Simulation summary

We ran DFT-HSE06 on a pair made of a niobium-on-hafnium substitution and nitrogen at an interstitial site in m-HfO2 (charge -1, spin 1/2, about C1 symmetry, nucleus: Hf with 7 O at 2.03 to 2.27 Å, 3.95 Å from the atom with the most spin) (remark: hardly checked against measurements for such a metal; this charge is never the stable one; the isotropic part lacks core polarization) and found that its isotropic hyperfine coupling constant of ¹⁷⁷Hf is 5.71 MHz and its ¹⁷⁷Hf anisotropic hyperfine parameter b (A∥ = a + 2b) is 0.24 MHz.